crystal & symmetry & system & method & remark & result \\
\hline
Ti2AlN & R3m & - & SCAN & - & N(E) within ~0.4 eV of E_F 0.428 states/eV per atom \\
YNiP & P6_3/mmc & neutral Ni antisite on the Y site (site 1 of 2), 36-atom cell & SOGGA11 & doubtful: the average over energy may be far from the value at the Fermi level itself, and can even change the other way & N(E) within ~0.4 eV of E_F 0.525 states/eV per atom \\
Ta2Fe3Sn & P63/mmc & - & HSE & - & N(E) within ~0.4 eV of E_F 0.594 states/eV per atom; spin polarization ratio near the Fermi energy -11.45 %; highest spin magnetic moment among all atomic sites 3.037 μB \\
Cr2InS4 & I41/amd & Co substituting for Cr, 1 in 8 & GGA-PBEsol & - & N(E) within ~0.4 eV of E_F 0.471 states/eV per atom; spin polarization ratio near the Fermi energy -6.91 %; total magnetization of the cell 21.48 μB; highest spin magnetic moment among all atomic sites 2.789 μB \\
Mn3Co7Pt2 & Pm & Fe substituting for Co (site 2 of 4), 1 in 14 & GGA-PBEsol & doubtful & N(E) within ~0.4 eV of E_F 1.313 states/eV per atom; spin polarization ratio near the Fermi energy 46.07 %; total magnetization of the cell 3.967 μB; highest spin magnetic moment among all atomic sites 2.776 μB \\
Hf4Ti2Al3C3 & C2/c & - & r2SCAN-L & - & N(E) within ~0.4 eV of E_F 0.363 states/eV per atom \\
LaPdAs & P6_3/mmc & Sb incorporated on the As sublattice, 1 in 8 & r²SCAN & doubtful: the average over energy may be far from the value at the Fermi level itself, and can even change the other way & N(E) within ~0.4 eV of E_F 0.398 states/eV per atom \\
Ba2Ir3RhGa10 & Cm & - & GGA-PBEsol & - & N(E) within ~0.4 eV of E_F 0.449 states/eV per atom \\
Pt4PdCu7 & P-3m1 & Cd incorporated on the Cu sublattice (site 1 of 4), 14.3% Cd & LDA & - & N(E) within ~0.4 eV of E_F 0.447 states/eV per atom \\
La6Sb3As2Te & C2/m & neutral As-site vacancy, 36-atom cell & TM & - & N(E) within ~0.4 eV of E_F 0.386 states/eV per atom \\
LaInAl & P31m & neutral In antisite on the Al site (next to 6 In and 3 La), 27-atom cell & HISS & - & N(E) within ~0.4 eV of E_F 0.459 states/eV per atom \\
Ti2Sn & P6_3/mmc & Bi incorporated on the Ti sublattice (11-fold site), 1 in 24 & HSE & - & N(E) within ~0.4 eV of E_F 0.514 states/eV per atom \\